Simulation summary

Compound & Space group & Functional & B_0 [GPa] \\
\hline
ZrTa2B4 & Immm, #71 & r²SCAN & 278 \\